Formula & Symmetry & System & Theory & Calculated bandgap [eV] & observed \\
\hline
cubic NaSrGeNbO$_{6}$ & F$\bar{4}$3m, cubic & - & mBJ & 3.97 & - \\
trigonal Ga$_{4}$Al$_{4}$Se$_{7}$S & P3m1, trigonal & at 3 GPa & r2SCAN+D3(BJ) & 1.12 & - \\
HfIr6Sn & P4/mmm & - & M06-SX & 0.00 & - \\
trigonal ZnHgSSe & P3m1, trigonal & - & HSEsol & 1.16 & - \\
monoclinic C$_{8}$H$_{6}$S$_{2}$ & P2$_{1}$/c, monoclinic & strained +1.2% in shear between [001] and [010] & CAM-B3LYP & 6.21 & - \\
HfNbSe3Te & P3m1 & - & HSE06 & 0.00 & - \\
triclinic C$_{3}$H$_{6}$N$_{8}$ & P$\bar{1}$, triclinic & - & HSE06+D3(BJ) & 5.31 & - \\
monoclinic In$_{2}$Ge$_{2}$O$_{7}$ & - & strained +4.5% in shear between [001] and [010] & HSE06 & 3.87 & unstrained In2Ge2O7 (C2/m): band gap = 4.43 eV \\
triclinic CuTiO$_{3}$ & P$\bar{1}$, triclinic & - & sX-LDA & 4.72 & - \\
orthorhombic CoNi$_{3}$Si$_{4}$ & Pmc2$_{1}$, orthorhombic & -3% biaxial strain parallel to (001) & rSCAN & 0.00 & - \\
monoclinic C$_{5}$H$_{10}$N$_{2}$O$_{6}$ & P2$_{1}$, monoclinic & at 2 GPa & r2SCAN+D3(BJ) & 5.32 & - \\
orthorhombic Au$_{3}$Ge & Pmmn, orthorhombic & - & HSE06 & 0.00 & - \\